Calculated properties

| formula | space group | method | result |
|---|---|---|---|
| Sn2MnSr2O8 | #12 | r2SCAN+U | nearest-neighbour bond length d(Mn–O) 1.92 Å; nearest-neighbour bond length d(Sn–O) 2.04 Å; nearest-neighbour bond length d(Sr–O) 2.44 Å |
| barite-type barium chromate | - | r²SCAN | nearest-neighbour bond length d(Cr–O) 1.63 Å; nearest-neighbour bond length d(Ba–O) 2.74 Å |
| HZO (HfZrO4) | #109 | r²SCAN | nearest-neighbour bond length d(Hf–O) 2.06 Å; nearest-neighbour bond length d(Zr–O) 2.07 Å |
| Cu2YLaO2Se2 | #99 | r²SCAN | nearest-neighbour bond length d(Y–O) 2.25 Å; nearest-neighbour bond length d(La–O) 2.37 Å; nearest-neighbour bond length d(Cu–Se) 2.49 Å |
| ErFe3(BO3)4 | R32 | r2SCAN+U | nearest-neighbour bond length d(B–O) 1.37 Å; nearest-neighbour bond length d(Fe–O) 1.99 Å; nearest-neighbour bond length d(Er–O) 2.32 Å |
| BaMnPO4F2 | #14 | r2SCAN+U | nearest-neighbour bond length d(P–O) 1.52 Å; nearest-neighbour bond length d(Mn–F) 1.87 Å; nearest-neighbour bond length d(Mn–O) 1.87 Å; nearest-neighbour bond length d(Ba–F) 2.61 Å |
| Sb2Te3 | P-3m1 | r2SCAN+rVV10 | nearest-neighbour bond length d(Sb–Te) 3.00 Å |
| MgSiO3 post-perovskite | Cmcm | r²SCAN | nearest-neighbour bond length d(Si–O) 1.79 Å; nearest-neighbour bond length d(Mg–O) 2.03 Å |
| Ga4BaO7 | #31 | r²SCAN | nearest-neighbour bond length d(Ga–O) 1.81 Å; nearest-neighbour bond length d(Ba–O) 2.65 Å |
| V3TiO8 | #9 | r2SCAN+U | nearest-neighbour bond length d(V–O) 1.65 Å; nearest-neighbour bond length d(Ti–O) 1.73 Å |
| AuO | C2/c | r²SCAN | nearest-neighbour bond length d(Au–O) 2.02 Å |
| In3Sc10Te3 | #189 | r²SCAN | nearest-neighbour bond length d(Sc–Te) 2.87 Å; nearest-neighbour bond length d(Sc–In) 2.88 Å; nearest-neighbour spacing d(Sc–Sc) 2.98 Å |
| RbCdCO3F | #187 | r²SCAN | nearest-neighbour bond length d(C–O) 1.28 Å; nearest-neighbour bond length d(Cd–F) 2.28 Å; nearest-neighbour bond length d(Rb–O) 2.82 Å |
| Bi2GdO4Br | #123 | r²SCAN | nearest-neighbour bond length d(Bi–O) 2.24 Å; nearest-neighbour bond length d(Gd–O) 2.41 Å; nearest-neighbour bond length d(Bi–Br) 3.49 Å |
| ytterbium(II) iodide (YbI2) | #164 | r2SCAN+rVV10 | nearest-neighbour bond length d(Yb–I) 3.11 Å |
| TlNbOBr4 | C2 | r2SCAN+rVV10 | nearest-neighbour bond length d(Nb–O) 1.77 Å; nearest-neighbour bond length d(Nb–Br) 2.55 Å; nearest-neighbour bond length d(Tl–Br) 3.31 Å |
| NiMgP2O7 | #5 | r2SCAN+U | nearest-neighbour bond length d(P–O) 1.52 Å; nearest-neighbour bond length d(Mg–O) 2.04 Å; nearest-neighbour bond length d(Ni–O) 2.04 Å |
| W2CuLi2O8 | #2 | r²SCAN | nearest-neighbour bond length d(W–O) 1.78 Å; nearest-neighbour bond length d(Cu–O) 1.91 Å; nearest-neighbour bond length d(Li–O) 1.99 Å |
| La2NCl3 | #72 | r²SCAN | nearest-neighbour bond length d(La–N) 2.36 Å; nearest-neighbour bond length d(La–Cl) 2.91 Å |
| Sr3Mo2N6 | Imm2 | r²SCAN | nearest-neighbour bond length d(Mo–N) 1.79 Å; nearest-neighbour bond length d(Sr–N) 2.58 Å |
| Y5N | #166 | r²SCAN | nearest-neighbour bond length d(Y–N) 2.44 Å; nearest-neighbour spacing d(Y–Y) 3.34 Å |
| lanthanum oxynitrate (LaO(NO3)) | #54 | r2SCAN+rVV10 | nearest-neighbour bond length d(N–O) 1.20 Å; nearest-neighbour bond length d(La–O) 2.35 Å |
| LuNaCl4 | #60 | r2SCAN+rVV10 | nearest-neighbour bond length d(Lu–Cl) 2.50 Å; nearest-neighbour bond length d(Na–Cl) 2.75 Å |
| SmNaTe2 | #166 | r2SCAN+rVV10 | nearest-neighbour bond length d(Sm–Te) 3.14 Å; nearest-neighbour bond length d(Na–Te) 3.22 Å |
| Mo2DyCsO8 | #13 | r²SCAN | nearest-neighbour bond length d(Mo–O) 1.72 Å; nearest-neighbour bond length d(Dy–O) 2.29 Å; nearest-neighbour bond length d(Cs–O) 3.12 Å |
| TiWO4 | Cmmm | r2SCAN+U | nearest-neighbour bond length d(Ti–O) 1.95 Å; nearest-neighbour bond length d(W–O) 2.00 Å |
| FeV(P2O7)2 | P1 | r2SCAN+U | nearest-neighbour bond length d(P–O) 1.48 Å; nearest-neighbour bond length d(V–O) 1.82 Å; nearest-neighbour bond length d(Fe–O) 1.98 Å |
| BaZnBe2B2O6F2 | #147 | r²SCAN | nearest-neighbour bond length d(B–O) 1.38 Å; nearest-neighbour bond length d(Be–F) 1.62 Å; nearest-neighbour bond length d(Be–O) 1.62 Å; nearest-neighbour bond length d(Zn–O) 2.13 Å; nearest-neighbour bond length d(Ba–F) 2.70 Å |
| CrY6Si2S14 | #1 | r²SCAN | nearest-neighbour bond length d(Si–S) 2.10 Å; nearest-neighbour bond length d(Cr–S) 2.46 Å; nearest-neighbour bond length d(Y–S) 2.70 Å |
| dihafnium silicide (Hf2Si) | #140 | r²SCAN | nearest-neighbour spacing d(Si–Si) 2.59 Å; nearest-neighbour bond length d(Hf–Si) 2.79 Å |
| Al(OH)2I·2H2O | #15 | r2SCAN+rVV10 | nearest-neighbour bond length d(O–H) 0.96 Å; nearest-neighbour bond length d(Al–O) 1.85 Å; nearest-neighbour bond length d(H–I) 2.49 Å |
| Ni9Mg2O13 | #12 | r2SCAN+U | nearest-neighbour bond length d(Ni–O) 1.90 Å; nearest-neighbour bond length d(Mg–O) 2.03 Å |